{"compound": "Pt₂Co₉Fe", "space_group": "P3m1, no. 156", "system": "+1% biaxial strain in the (11-20) plane", "method": "PBEsol+DMFT", "max. long-lived d moment (PM state) [μB]": 2.113, "max. d-shell μ_inst [μB]": 2.549}
{"compound": "Fe4Ir", "space_group": "I4/m", "system": "+2.4% biaxial strain in the (100) plane, other dimensions held", "method": "PBEsol+DMFT", "max. long-lived d moment (PM state) [μB]": 2.161, "max. d-shell μ_inst [μB]": 2.552}
{"compound": "InTaNi2", "space_group": "P4/mmm", "method": "PBEsol+DMFT", "max. long-lived d moment (PM state) [μB]": 0.068, "max. d-shell μ_inst [μB]": 1.026, "quasiparticle mass enhancement": 1.170}
{"compound": "Co₂FeHf₃", "space_group": "P-3m1, no. 164", "system": "+2.25% shear strain between [11-20] and [1-100]", "method": "PBEsol+DMFT", "max. long-lived d moment (PM state) [μB]": 0.512, "max. d-shell μ_inst [μB]": 1.684, "quasiparticle mass enhancement": 1.698}
{"compound": "Cr₂La₂CSi₂", "space_group": "I4/mmm, no. 139", "method": "PBEsol+DMFT", "max. long-lived d moment (PM state) [μB]": 0.528, "max. d-shell μ_inst [μB]": 1.968, "quasiparticle mass enhancement": 1.335}
{"compound": "Mn₃CrTe₈", "space_group": "R-3m, no. 166", "method": "PBEsol+DMFT", "max. long-lived d moment (PM state) [μB]": 3.140, "max. d-shell μ_inst [μB]": 3.393}
{"compound": "VTiZr₂S₈", "space_group": "P-3m1, no. 164", "method": "PBEsol+DMFT", "max. long-lived d moment (PM state) [μB]": 0.930, "max. d-shell μ_inst [μB]": 1.900, "quasiparticle mass enhancement": 1.848}
{"compound": "AlPd₂Ni₃", "space_group": "C2/m, no. 12", "method": "PBEsol+DMFT", "max. long-lived d moment (PM state) [μB]": 0.328, "max. d-shell μ_inst [μB]": 1.018, "quasiparticle mass enhancement": 2.005}
{"compound": "CuCo₃Ti₂", "space_group": "R-3m, no. 166", "method": "PBEsol+DMFT", "max. long-lived d moment (PM state) [μB]": 0.454, "max. d-shell μ_inst [μB]": 1.654, "quasiparticle mass enhancement": 1.605}
{"compound": "HfTaRu2O8", "space_group": "C2/m", "method": "PBEsol+DMFT", "max. long-lived d moment (PM state) [μB]": 1.217, "max. d-shell μ_inst [μB]": 1.710, "quasiparticle mass enhancement": 2.849}
{"compound": "Sc5CoGa4", "space_group": "P4/mmm", "system": "-3% biaxial strain in the (001) plane, other dimensions held", "method": "PBEsol+DMFT", "max. long-lived d moment (PM state) [μB]": 0.403, "max. d-shell μ_inst [μB]": 1.472, "quasiparticle mass enhancement": 1.256}
{"compound": "MnPt7", "space_group": "Cmmm", "system": "-0.75% biaxial strain in the (001) plane", "method": "PBEsol+DMFT", "max. long-lived d moment (PM state) [μB]": 3.897, "max. d-shell μ_inst [μB]": 4.011}
{"compound": "Al₈PdIrFe₆", "space_group": "I4/mmm, no. 139", "method": "PBEsol+DMFT", "max. long-lived d moment (PM state) [μB]": 0.763, "max. d-shell μ_inst [μB]": 1.784, "quasiparticle mass enhancement": 1.698}
{"compound": "LaMn2Si2N", "space_group": "Cmmm", "system": "+1% uniaxial strain along [100], other dimensions held", "method": "PBEsol+DMFT", "max. long-lived d moment (PM state) [μB]": 2.084, "max. d-shell μ_inst [μB]": 2.647}
{"compound": "FeLiO₃", "space_group": "R-3, no. 148", "method": "PBEsol+DMFT", "max. long-lived d moment (PM state) [μB]": 2.803, "max. d-shell μ_inst [μB]": 3.076}
{"compound": "TiCoF₆", "space_group": "Fm-3m, no. 225", "system": "on the lattice of MnTiF6", "method": "PBEsol+DMFT", "max. long-lived d moment (PM state) [μB]": 2.920, "max. d-shell μ_inst [μB]": 2.935}
{"compound": "Ni₂PtFe₂Mn", "space_group": "P4mm, no. 99", "system": "+2% biaxial strain in the (001) plane", "method": "PBEsol+DMFT", "max. long-lived d moment (PM state) [μB]": 3.510, "max. d-shell μ_inst [μB]": 3.676}
{"compound": "Pd₇Pt₃", "space_group": "Amm2, no. 38", "method": "PBEsol+DMFT", "max. long-lived d moment (PM state) [μB]": 0.112, "max. d-shell μ_inst [μB]": 0.779, "quasiparticle mass enhancement": 1.115}
{"compound": "PtZrTiSe6", "space_group": "Cm", "system": "on the lattice of HfZrTiSe6", "method": "PBEsol+DMFT", "max. long-lived d moment (PM state) [μB]": 0.066, "max. d-shell μ_inst [μB]": 1.443}
{"compound": "ordered Zr₁.₅Ti₁.₅Ga", "space_group": "P-6m2, no. 187", "method": "PBEsol+DMFT", "max. long-lived d moment (PM state) [μB]": 0.239, "max. d-shell μ_inst [μB]": 1.663, "quasiparticle mass enhancement": 1.189}
{"compound": "MnWCaP₂", "space_group": "I-4m2, no. 119", "method": "PBEsol+DMFT", "max. long-lived d moment (PM state) [μB]": 2.218, "max. d-shell μ_inst [μB]": 2.707}
{"compound": "Rh₁₂Mn₂WCr", "space_group": "I4/mmm, no. 139", "method": "PBEsol+DMFT", "max. long-lived d moment (PM state) [μB]": 3.675, "max. d-shell μ_inst [μB]": 3.836}
{"compound": "Cd₄CoIrBa₂", "space_group": "Amm2, no. 38", "method": "PBEsol+DMFT", "max. long-lived d moment (PM state) [μB]": 0.685, "max. d-shell μ_inst [μB]": 1.394, "quasiparticle mass enhancement": 1.551}
{"compound": "Mo₃NbS₇Se", "space_group": "P3m1, no. 156", "method": "PBEsol+DMFT", "max. long-lived d moment (PM state) [μB]": 0.223, "max. d-shell μ_inst [μB]": 1.742, "quasiparticle mass enhancement": 1.129}
{"compound": "CrNaSe₂", "space_group": "P-3m1, no. 164", "system": "at 4.5 GPa", "method": "PBEsol+DMFT", "max. long-lived d moment (PM state) [μB]": 3.146, "max. d-shell μ_inst [μB]": 3.353}
{"compound": "TiTa₂HfO₈", "space_group": "P2/m, no. 10", "system": "at 7.5 GPa", "method": "PBEsol+DMFT", "max. long-lived d moment (PM state) [μB]": 0.843, "max. d-shell μ_inst [μB]": 1.341, "quasiparticle mass enhancement": 2.494}
{"compound": "Ir₃Co₃Sc₂B₄", "space_group": "P6/mmm, no. 191", "system": "+3.38% shear strain between [1-100] and [0001]", "method": "PBEsol+DMFT", "max. long-lived d moment (PM state) [μB]": 0.268, "max. d-shell μ_inst [μB]": 1.427, "quasiparticle mass enhancement": 1.315}
{"compound": "CaRh2Sn7", "space_group": "I4/mmm", "method": "PBEsol+DMFT", "max. long-lived d moment (PM state) [μB]": 0.039, "max. d-shell μ_inst [μB]": 1.122, "quasiparticle mass enhancement": 1.021}
{"compound": "Fe₃MnSi₄", "space_group": "R3, no. 146", "system": "+0.8% biaxial strain in the (0001) plane", "method": "PBEsol+DMFT", "max. long-lived d moment (PM state) [μB]": 0.574, "max. d-shell μ_inst [μB]": 1.898, "quasiparticle mass enhancement": 1.524}
{"compound": "Bi₂Ni₃Te₂", "space_group": "C2/m, no. 12", "method": "PBEsol+DMFT", "max. long-lived d moment (PM state) [μB]": 0.094, "max. d-shell μ_inst [μB]": 0.977, "quasiparticle mass enhancement": 1.235}
{"compound": "TmMn2Ge2", "space_group": "I4/mmm", "method": "PBEsol+DMFT", "max. long-lived d moment (PM state) [μB]": 2.214, "max. d-shell μ_inst [μB]": 2.781}
{"compound": "MoTa₇", "space_group": "I4/mmm, no. 139", "system": "+0.5% biaxial strain in the (001) plane", "method": "PBEsol+DMFT", "max. long-lived d moment (PM state) [μB]": 0.064, "max. d-shell μ_inst [μB]": 1.740, "quasiparticle mass enhancement": 1.012}